First-principles data

HSE06 on r2SCAN geometries gives an O atom (bonded to 2 In, 1 Ga and 1 Zn; 3.12 Å from the defect) at interstitial H (charge -1; as H on metal; nearest metals In at 1.7 Å, Ga at 2.4 Å, In at 2.6 Å, In at 3.1 Å and In at 3.2 Å) in non-crystalline InGaZnO4 (remark: such values missed their lab check; a learned potential made the glass; usually not the lowest form at this charge; the sign means little, as η is near 1) a ¹⁷O quadrupolar coupling constant C_Q of 2.75 MHz.